Calculated properties

Task: estimate the optB86b-vdW on r2SCAN geometries result for dissolved Sn in CoSi2 (Fm-3m) (rich limits set by the pure elements or spontaneous vacancies, ignoring other compounds) (remark: the same calculation in r2SCAN missed its lab check; this route is in doubt).
Answer: equilibrium activation energy of diffusion by Si vacancies, from its most stable site (Co-rich) 2.64 eV and equilibrium activation energy of diffusion by Si vacancies, from its most stable site (Si-rich) 3.31 eV

Q: What does DFT (PBEsol) give for rutile TiO₂ with 1 Ti replaced by Hf in a supercell of 8 formula units ((110) film biaxially strained by 0%, space group C2/m, indexed on the ideal rutile cell with a ≤ b) (remark: the same calculation in r2SCAN+rVV10 missed its lab check; for one orientation of the dopants; r2SCAN+rVV10 missed a lab check of how strain shifts anatase's soft mode; undoped rutile TiO2 comes out much too soft)?
A: The soft-mode frequency along a is 43 cm-1, the soft-mode frequency along b is 43 cm-1, the soft-mode frequency along c is 68 cm-1, the soft-mode share of the ionic permittivity along a is 0.20, the soft-mode share of the ionic permittivity along b is 0.20 and the soft-mode share of the ionic permittivity along c is 0.62.

Task: estimate the optB88-vdW//rev-vdW-DF2 result for the dissociation of NH₂NH* into NH₂N* and H* on N-terminated ε-TaN(10-11) (remark: not checked against measurements).
Answer: reaction energy (each species adsorbed separately) -0.84 eV

Q: What does r2SCAN + Boltzmann transport with a constant mean free path give for Lu₄Rh₇Ge₆ (Im-3m) (geometry optimized at the r²SCAN level) (remark: this method missed its lab check; the mean Hall coefficient's sign depends on the scattering that is assumed)?
A: The ordinary weak-field Hall coefficient at 295 K (negative if electron-like) is 4.58 ×10⁻¹⁰ m³/C.

Q: What does PBE0-D3(BJ) give for the gas-phase reaction AsMe2(iBu) → AsMe2 + iBu?
A: The bond dissociation enthalpy at 298 K is 255.2 kJ/mol and the reaction entropy at 298 K and 1 bar is 191 J/(mol K).

Q: What does r2SCAN meta-GGA give for brittle cleavage along a (111) sheet of Au solutes occupying Cu lattice sites in Cu (copper) (Fm-3m) (Au coverage 4.52 atoms nm⁻² or 1 per 4 primitive 1×1 cells, no net cell charge, cleavage through a 2.06 Å interlayer gap)?
A: The traction (at a rigid opening of 0.25 Å) is 16.8 GPa, the traction (at a rigid opening of 0.45 Å) is 19.5 GPa, the traction (at a rigid opening of 0.65 Å) is 18.5 GPa, the traction (at a rigid opening of 0.9 Å) is 15.5 GPa, the traction (at a rigid opening of 1.4 Å) is 9.10 GPa and the traction (at a rigid opening of 2.2 Å) is 3.49 GPa.

Task: estimate the PBEsol on r2SCAN+rVV10 geometries result for a tetragonal BaTiO₃(001) thin film (space group P4mm) with gold (001) top and bottom electrodes shorted together (17 cation planes thick, ending in BaO, fcc Au strained to fit the film, abrupt single-domain model) (remark: not checked against measurements).
Answer: out-of-plane electric field in the film (negative if it opposes the polarization) -1.3 MV/cm

Task: estimate the rev-vdW-DF2 on r2SCAN+rVV10 geometries result for the reaction Si-N + H2O → Si-OH + H-N of one molecule with one Si-N bond in amorphous hydrogenated silicon carbonitride (a-SiCN:H) containing 21 at.% hydrogen (Si₄₆N₃₂C₂₆H₂₈ model) (one typical 1.81 Å Si–N bond, bonded neighbours: 3 N and 1 C for the target Si, 3 Si for the outgoing N, whose back-bonds lie at 113° and 121° to the bond) (remark: barely checked against measurements; the glass is a bond-switching model; other bonds change too; this glass's gap and easiest reactions may be those of defects; probably about 0.2 eV too low, to judge by coupled cluster on molecules; the highest of 2 saddles).
Answer: transition-state energy (relative to the free gas and the empty glass) 1.61 eV and activation barrier (from the molecule's lowest state beside the bond) 1.84 eV

Q: What does r2SCAN molecular dynamics give for one impact of a neutral 8 eV He atom on bare W(100) (incident along the normal, on a line that passes 1.87 Å from W at the top and 1.94 Å from W at the top, slab at 0 K, depths below the host's highest atom, negative above it) (remark: one trajectory, not a mean)?
A: The gain in potential energy (at 88.5 fs) is 0.41 eV.

Q: What does r2SCAN+rVV10 give for a gain peak (mostly the O-H stretch of weakly hydrogen-bonded OH bonded to Ge; the higher in wavenumber of 2 such) in the infrared difference spectrum (after less before, reacting groups only, field normal to the surface, 20 cm-1 line width) of the step O-H* + SiMe3(NMe2) → O-SiMe3* + HNMe2 on fully passivated Ge(100)-2×1 with one OH on each dimer atom along one side of the row and one H on each along the other (1.3 nm² supercell) (remark: the product may have lower forms)?
A: The harmonic wavenumber is 3683 cm-1.

Task: estimate the PBE0-D3(BJ) result for the gas-phase reaction Bi(NEt2)3 + NH3 → Bi(NH2)(NEt2)2 + HNEt2 (remark: not checked against measurements; the barrier from the reactants' complex may be much higher).
Answer: activation enthalpy at 298 K (one step, from separated reactants) 45.0 kJ/mol and activation entropy at 298 K and 1 bar (one step, from separated reactants) -163 J/(mol K)

Q: What does one-shot HSE06 on r2SCAN+rVV10 orbitals and geometries give for a slab model of the tetragonal Hf₀.₅Zr₀.₅O₂ (001) surface (P42/nmc, free-standing, 6 cation layers) (alternating Hf/Zr planes, 2 Cl substituting for each of 1 O per 26 Å² per side, indexed to a 3.6 × 3.6 × 5.2 Å cell) (remark: not checked against measurements; the film left that phase as it relaxed, and what it became depends on the search)?
A: The excess energy per surface area (mean of both faces, relative to the crystal and free HCl and H2O at 0 K) is 0.456 J/m², the energy relative to the bulk monoclinic (P21/c) phase and free HCl and H2O at 0 K is 247.2 meV per cation and the energy change from the bare film (per O replaced by 2 Cl, taking up HCl and giving off H2O, negative if favorable) is -1.346 eV.